Computed values

TaTiW (Imma)
functional: DFT (r2SCAN)
electronic density of states near the Fermi level (within about 0.4 eV): 0.740 states/eV per atom

C3NNb4 (P-6m2), substitutional tungsten on the niobium site (next to 6 C), 12.5% W doping
functional: DFT (PBE)
electronic density of states near the Fermi level (within about 0.4 eV): 0.595 states/eV per atom

tetragonal silver indium selenide, neutral silver on the indium site, 32-atom host supercell, chemical potentials taken from the elemental phases
functional: DFT (PBE)
remark: doubtful: it includes the strain energy of another functional's geometry
E_form: 1.95 eV

CGeSi2 (P3m1)
functional: DFT (PBE)
length of lattice vector a: 3.458 Å
lattice parameter c: 5.957 Å

PdZn(11-20) slab (R-3m), 8.5-Å-thick slab
functional: DFT (LDA)
surface energy: 1.70 J m-2

Co2Cu(10-10) slab (P-3m1), 6.4-Å-thick slab
functional: DFT (PBEsol)
E_vac − EF: 4.59 eV

Ag2CuAl (P3m1)
functional: DFT (PBE)
electronic density of states near the Fermi level (within about 0.2 eV): 0.193 states/eV per atom

Nb3Rh (Pm-3n), neutral vacancy on the rhodium sublattice, cell size N_atoms = 32
functional: DFT (r2SCAN)
electronic density of states near the Fermi level (within about 0.4 eV): 0.880 states/eV per atom

Na2OSe (P4/mmm)
functional: DFT (PBE)
length of lattice vector a: 2.916 Å
lattice parameter c: 7.789 Å

GeSi4Sn (P3m1)
functional: SCAN
computed bandgap energy: 0.37 eV

beta-aluminum fluoride, neutral vacancy on the fluorine sublattice (site 2 of 4), cell size N_atoms = 24
functional: DFT (PBE)
average outward displacement of the defect's nearest neighbors: -0.029 Å
largest host-atom relaxation distance: 0.106 Å

magnesium metagermanate (MgGeO3) (C2/m), (001) surface, 22.9-Å-thick slab
functional: DFT (PBE)
surface energy: 1.21 J m-2